Calculated properties

Sb2S3 [P21/c], holes by HSE06 + SOC → absolute Seebeck coefficient S(T = 900 K) at doping level N = 1e+18 cm⁻³ 743 uV/K, absolute Seebeck coefficient S(T = 900 K) at doping level N = 1e+19 cm⁻³ 545 uV/K, absolute Seebeck coefficient S(T = 900 K) at doping level N = 1e+20 cm⁻³ 348 uV/K, absolute Seebeck coefficient S(T = 900 K) at doping level N = 1e+21 cm⁻³ 159 uV/K
Hg2P3Cl [C2/c], electrons by r2SCAN + SOC → max. power factor/τ (T = 300 K) 5.7 ×10¹⁰ W/(m K² s), max. power factor/τ (T = 600 K) 19 ×10¹⁰ W/(m K² s), max. power factor/τ (T = 900 K) 34 ×10¹⁰ W/(m K² s)
Dy3CoGaSe7 [P63] by r²SCAN → square root of the per-axis mean-square displacement (MSD) of Dy at 0 K 0.037 Å, square root of the per-axis mean-square displacement (MSD) of Co at 0 K 0.050 Å, square root of the per-axis mean-square displacement (MSD) of Ga at 0 K 0.042 Å, square root of the per-axis mean-square displacement (MSD) of Se at 0 K 0.042 Å
Sr3ZnPdO6 [R-3c] by r²SCAN → square root of the per-axis mean-square displacement (MSD) of Sr at 298 K 0.076 Å, square root of the per-axis mean-square displacement (MSD) of Zn at 298 K 0.087 Å, square root of the per-axis mean-square displacement (MSD) of Pd at 298 K 0.057 Å, square root of the per-axis mean-square displacement (MSD) of O at 298 K 0.090 Å